Simulation summary

* Sc3Ni2IrSn3 (P-62m), Ir-193 Mossbauer data: r²SCAN quadrupole splitting ΔE_Q of Ir 4.00 mm/s, iridium electric field gradient (V_zz) 26.0 ×10²¹ V/m², EFG asymmetry parameter η at the Ir site 0.00
* Ca4PtAu (P4/mmm), 197Au Mössbauer spectrum: r²SCAN quadrupole splitting ΔE_Q of Au -0.33 mm/s, gold electric field gradient (V_zz) -3.11 ×10²¹ V/m², EFG asymmetry parameter η at the Au site 0.00
* Pd5AuBi4 (I4), Au-197 Mossbauer data: r²SCAN quadrupole splitting ΔE_Q of Au -1.95 mm/s, gold electric field gradient (V_zz) -18.4 ×10²¹ V/m², EFG asymmetry parameter η at the Au site 0.00
* Sr6IrPd (C2/m), 193Ir Mössbauer spectrum: r2SCAN+rVV10 quadrupole splitting ΔE_Q of Ir 0.27 mm/s, iridium electric field gradient (V_zz) 1.59 ×10²¹ V/m², EFG asymmetry parameter η at the Ir site 0.72
* CaAu2F8 (P4/mcc), Au-197 Mossbauer data: r²SCAN quadrupole splitting ΔE_Q of Au -2.31 mm/s, gold electric field gradient (V_zz) -21.7 ×10²¹ V/m², EFG asymmetry parameter η at the Au site 0.13
* Ti3Au4Al (I4/mmm), Au-197 Mossbauer data: r²SCAN quadrupole splitting ΔE_Q of Au 0.40 mm/s, gold electric field gradient (V_zz) 3.54 ×10²¹ V/m², EFG asymmetry parameter η at the Au site 0.58
* Sr4IrGa (C2/c), Ir-193 Mossbauer data: r²SCAN quadrupole splitting ΔE_Q of Ir -4.08 mm/s, iridium electric field gradient (V_zz) -26.3 ×10²¹ V/m², EFG asymmetry parameter η at the Ir site 0.17
* BaPdAuBi2 (P21/m), Au-197 Mossbauer data: r2SCAN+rVV10 quadrupole splitting ΔE_Q of Au -0.71 mm/s, gold electric field gradient (V_zz) -6.58 ×10²¹ V/m², EFG asymmetry parameter η at the Au site 0.27
* YAgAu2Zn2 (P-3m1), Au-197 Mossbauer data: r²SCAN quadrupole splitting ΔE_Q of Au 1.98 mm/s, gold electric field gradient (V_zz) 18.7 ×10²¹ V/m², EFG asymmetry parameter η at the Au site 0.00
* Pd5AuAs2 (Immm), Au-197 Mossbauer data: r²SCAN quadrupole splitting ΔE_Q of Au 1.11 mm/s, gold electric field gradient (V_zz) 9.85 ×10²¹ V/m², EFG asymmetry parameter η at the Au site 0.63
* La6CoIrSn2 (C2/m), 193Ir Mössbauer spectrum: r²SCAN quadrupole splitting ΔE_Q of Ir 2.24 mm/s, iridium electric field gradient (V_zz) 14.6 ×10²¹ V/m², EFG asymmetry parameter η at the Ir site 0.03
* Ti2Ni2RhIrGa2 (P-4m2), 193Ir Mössbauer spectrum: r²SCAN quadrupole splitting ΔE_Q of Ir 0.12 mm/s, iridium electric field gradient (V_zz) 0.73 ×10²¹ V/m², EFG asymmetry parameter η at the Ir site 0.80
* Ca2AuGe2 (C2/m), Au-197 Mossbauer data: r²SCAN quadrupole splitting ΔE_Q of Au 3.16 mm/s, gold electric field gradient (V_zz) 29.7 ×10²¹ V/m², EFG asymmetry parameter η at the Au site 0.15
* Ba6Sr8Ir (R-3), Ir-193 Mossbauer data: r²SCAN quadrupole splitting ΔE_Q of Ir 0.14 mm/s, iridium electric field gradient (V_zz) 0.93 ×10²¹ V/m², EFG asymmetry parameter η at the Ir site 0.00
* Ta2Rh2Au (P4/mbm), Au-197 Mossbauer data: r²SCAN quadrupole splitting ΔE_Q of Au 1.44 mm/s, gold electric field gradient (V_zz) 13.6 ×10²¹ V/m², EFG asymmetry parameter η at the Au site 0.00
* Y6Au2N (P21/c), Au-197 Mossbauer data: r²SCAN quadrupole splitting ΔE_Q of Au 1.27 mm/s, gold electric field gradient (V_zz) 11.8 ×10²¹ V/m², EFG asymmetry parameter η at the Au site 0.34